* hydrogen interstitial (H_i) in amorphous In-W oxide with In:W = 5:1: HSE06 (remark: a learned potential made the glass; the activation energy is too high, to judge by measurements on In-Ga-Zn oxides) sample-to-sample σ of the long-range E_m referenced to the deepest site, q = +1 0.23 eV
* single Ni adatom on Cu(100) with both in-plane lattice constants reduced by 1.5%: r2SCAN+rVV10 (remark: not checked against measurements) minimum activation energy for surface diffusion by hopping 0.627 eV, surface exchange barrier 0.991 eV
* ferroelectric orthorhombic hafnium oxide, Sc_{Hf}-Ti_{Hf} complex, charge 0, spin 1/2, about C1 symmetry, nucleus: Ti with 7 O at 1.98 to 2.28 Å, part of the defect, 2.03 Å from the atom with the most spin: HSE06 (remark: transition-metal guests' couplings missed their lab check; a lower, rearranged state exists; the electron may be partly the host's own; the orbital term is left out, and may be large) A_dip(⁴⁷Ti) (A∥ = A_iso + 2A_dip) -0.20 MHz
* zincblende gallium antimonide (space group #216), point defect Cl_{Sb}, defect charge +2, concentration 1e20 cm⁻³, carrier-phonon scattering not included: r2SCAN + T-matrix and Boltzmann transport (remark: this method missed its lab check on dopants that give free carriers; the defect's scattering is probably a little low; rough, as an atom is too loosely held to be harmonic) phonon thermal conductivity at 200 K 11.4 W m⁻¹ K⁻¹, phonon thermal conductivity at 400 K 7.55 W m⁻¹ K⁻¹, phonon thermal conductivity at 600 K 5.71 W m⁻¹ K⁻¹
* F/Rh(111) with 24.1 F atoms nm⁻² adsorbed on the originally clean surface, removal of one surface atom as RhF(g), A = 0.75 nm² per surface cell: RPBE//r2SCAN+rVV10 (remark: not checked against measurements; a rebuilt layer, which a real surface needn't reach; an upper bound; its electronic state is in doubt; r2SCAN+rVV10's magnetism here may be an artefact) E_removal (easiest site found, any ligands from the surface) 4.83 eV
* N_O near the a-Al2O3/a-InGaZnO4 interface, mixed Ga/In/Zn coordination (1/2/1), 2.7 Å inside a-InGaZnO4 from interface 2: HSE06 (remark: one site in one model; the defect moves or rebonds away from this site; not converged with the cell's size; an unsure charge correction; this method missed its lab check; includes rebonding) vertical transition level relative to the a-InGaZnO4 valence band maximum, q = +5 → +4 2.89 eV, E(q = +4, geometry of q = +5) − E(q = +4, relaxed geometry) 1.56 eV, mass-weighted displacement ΔQ between charge states +5 and +4 7.0 amu^½ Å
* pristine iridium (111) substrate, O atom (bonded to C and Ti, and to Ir of the surface; one of 3 alike) of intact adsorbed Ti(OMe)4, coverage = 0.98/nm2: r2SCAN+rVV10 internuclear distance of the oxygen-carbon bond 1.42 Å, internuclear distance of the oxygen-titanium bond 2.03 Å, adsorbate–substrate bond distance d(O–Ir) 2.09 Å, vertical offset Δz from the highest non-H atom of the pre-adsorption surface 2.1 Å
* GaP (110) surface, no adsorbates, etch step CCl4(g) → CCl3 (near the surface, with no covalent bond to it) + Cl (on 1 Ga) (CCl4 breaking its C-Cl bond), A = 1.25 nm² per surface cell: r2SCAN+rVV10 zero-point energy contribution to the activation energy from the adsorbed state -0.02 eV, zero-point contribution to the energy of the transition state above the separated reactants -0.01 eV, ZPE correction to the adsorption energy before reaction 0.01 eV, ΔZPE of reaction (separated reactants → product) -0.01 eV
* rutile-phase GeO2 (space group P42/mnm) with 6.25% of the Ge atoms replaced by Sb (2.2×10²¹ cm⁻³), neutral dopants in a periodic supercell, undoped r2SCAN lattice parameters, without SOC: LAK on r2SCAN geometries (remark: the same calculation in HSE06 missed its lab check) Fermi level relative to the valence band maximum 4.280 eV, optical band gap widening 1.715 eV, m*_e,opt 0.559 m0, unscreened plasma frequency 2.35 eV
* non-crystalline In–Ga–Zn oxide with [In]:[Ga]:[Zn] = 1:1:2, hydroxyl's O at interstitial H (charge -1; with two electrons trapped on metals): HSE06 on r2SCAN geometries (remark: such values missed their lab check; a learned potential made the glass; most sites may ionize in a larger cell; some sites aren't minima in HSE06; most sites include a lasting rearrangement of the glass; most sites are probably less stable than at charge +1) site-averaged magnitude of C_Q for ¹⁷O coordinated to 1 In and 2 Zn (12 sites) 5.42 MHz, size of the quadrupole coupling C_Q of ¹⁷O, mean over the 4 sites where it's bonded to 3 Zn 4.85 MHz
* amorphous In-Ga oxide (In:Ga = 1:2), In atom (bonded to 6 O; 3.83 Å from the defect) at interstitial H (charge -1; as H on metal; nearest metals In at 1.7 Å, In at 2.3 Å, Ga at 3.0 Å, In at 3.1 Å and Ga at 3.1 Å): LAK on r2SCAN geometries (remark: such values missed their lab check, which had only other elements; a learned potential made the glass; usually not the lowest form at this charge) indium-115 quadrupolar coupling C_Q -253 MHz
* monoclinic zirconia (space group #14), Ga_{Zr}-Sc_{Zr} complex, charge -1, spin 1/2, about C1 symmetry, nucleus: Zr with 7 O at 2.05 to 2.29 Å, 4.75 Å from the atom with the most spin: PBEsol on HSE06 geometries (remark: this charge is never the stable one; the isotropic part is numerically unsure by about 3 MHz; the isotropic part lacks core polarization) ⁹¹Zr isotropic hyperfine coupling constant 0.71 MHz
* polar orthorhombic Hf0.5Zr0.5O2 (space group Pca2_1) with 6.25% of the cations replaced by La and 3.12% by W, fully relaxed Zr15Hf14La2WO64 supercell, one special quasi-random structure: PBEsol ε_r^S (static, mean) 26.7, static dielectric constant along the long a axis at fixed strain 23.0, low-frequency dielectric constant along [010], clamped cell 29.9, static dielectric constant along the polar c axis at fixed strain 27.2
* bixbyite In2O3 (space group Ia-3), Zn on In's site next to Zn on In's site, in its lowest form at each charge: r²SCAN (remark: the pair may not be bound; its two charges lie on unlike sites or axes; not checked against measurements) (0/2-) thermodynamic transition level above the valence band edge 0.91 eV, pressure derivative of the (0/-2) level position above the valence-band maximum 2 meV/GPa, pressure coefficient of the energy separation from the (0/-2) level up to the CBM 32 meV/GPa
* splitting of surface-bound ScI3 into surface-bound ScI2 and I on the Al/Sc-terminated (111) face of Al3Sc already carrying 3.4 CH3CH(CH2)CH3 adsorbates per square nanometer, lateral cell area: 1.16 nm²: r2SCAN+rVV10//rev-vdW-DF2 (remark: the same calculation in rev-vdW-DF2 missed its lab check on clean surfaces' barriers; the layer rearranges into a higher form than its reference, and a lower one may exist; the barrier may be too high, as the path starts above the reactants' lowest state; the saddle has no imaginary mode on a rigid slab) forward barrier E_a,fwd, referenced to the adsorbed reactant 0.46 eV
* pristine cobalt (0001) substrate, C atom (bonded to H and 2 C; one of 5 alike) of intact adsorbed MgCp2, coverage = 1.19/nm2: r2SCAN+rVV10 (remark: partly dissociated, with a bond stretched by over 18%; at best metastable, as a reacted form is lower) internuclear distance of the carbon-hydrogen bond 1.08 Å, shortest C–C bond 1.40 Å, max. C-C bond distance 1.42 Å, vertical offset Δz from the highest non-H atom of the pre-adsorption surface 3.4 Å